First-principles data

Within harmonic transition-state theory on r2SCAN+rVV10//rev-vdW-DF2, the reaction HF* + O* → OH* + F* on Ir(100) (remark: the same calculation in rev-vdW-DF2 missed its lab check on barriers; a lower minimum than the products' lies just after the saddle; no saddle was found on the path) is found to have a log10 of the reverse rate constant in s⁻¹ at 300 °C, per site at unit coverages of 8.5.

A Re<sub>As</sub> center in alpha-As<sub>2</sub>Se<sub>3</sub> (on the 4e site with 3 Se neighbours at a mean 2.43 Å) was studied in DD-RSH-CAM (remark: a lower state may be missing; spin-orbit coupling matters here, and is left out; less sure for a partly filled d or f shell), where its (+/0) charge transition level above the VBM equals 0.99 eV, its (+/0) charge transition level below the CBM equals 1.17 eV, its (0/-) charge transition level above the VBM equals 1.35 eV and its (0/-) charge transition level below the CBM equals 0.81 eV.

Within rev-vdW-DF2, solid Cr(C6H5Cl)(CO)3 (C6H5Cl has SMILES Clc1ccccc1) (molecular crystal, space group P212121, 4 formula units per primitive cell) is found to have a ρ<sub>calc</sub> of 1.809 g/cm3, a length of the shortest crystallographic axis of 7.109 angstrom, a median of the three unit-cell edge lengths of 10.679 angstrom, a longest lattice parameter of 12.023 angstrom and a lowest optical phonon frequency at Γ of 33 cm-1.

Within HSE06-D3//r2SCAN+rVV10, Zr(NMe2)4 adsorbed on bare α-quartz SiO2(0001), closed by siloxane bridges (coverage 0.70 per nm², intact) (remark: not checked against measurements) is found to have a binding energy to the surface (negative if bound) of -0.80 eV.

The (Si<sub>Al</sub> + H<sub>i</sub>) complex in corundum (Al<sub>2</sub>O<sub>3</sub>) (net spin 0 μB at charge +2 and 1 μB at charge +1) was studied in DFT-HSE06 (remark: it has rearranged away from the named sites; one charge is never the lowest (negative U); the pair isn't bound at some charges; other motions may carry the capture; one vibration describes it poorly; from an extrapolated curve; such barriers missed their lab check, and real ones can be far lower), where its hole capture barrier from Marcus theory (initial charge state +1) equals 0.13 eV.

the reaction SiH3Cl* → SiH3* + Cl* on Si-terminated Mo3Si(110) precovered with 7.4 Br per nm² (1.35 nm² cell) was studied in harmonic transition-state theory on RPBE//rev-vdW-DF2 (remark: the layer rearranges into a higher form than its reference, and a lower one may exist), where its log10 γ (reaction probability per gas-phase collision with the surface, no blocking by the layer, 300 °C) equals -25.8.

Within r2SCAN on HSE06 geometries, the (Ge<sub>Si</sub> + Se<sub>Si</sub>) complex in Si-I (charge +1, spin 1/2, about C3v symmetry, nucleus: Si with 4 Si at 2.35 to 2.36 Å, 3.67 Å from the atom with the most spin, mean of 3 alike) (remark: probably depends on the cell's size) is found to have a net spin within the atom's Voronoi cell of 0.010 electrons.

A C atom (bonded to 3 H and Hf, and to Hf of the surface) of intact adsorbed HfCp2Me2 on hydroxylated monoclinic HfO2(-111), with 2.3 terminal OH and 2.3 bridging OH per nm² (coverage 0.76 per nm²) was studied in r2SCAN on r2SCAN+rVV10 geometries, where its atoms-in-molecules (AIM) charge on C in the ground state equals -0.52 e, its QTAIM charge of C in the presence of the core hole, including the hole's charge equals -1.28 e and its adsorbate's uptake of Bader electrons in response to core ionisation (overstates the charge transfer) equals 0.13.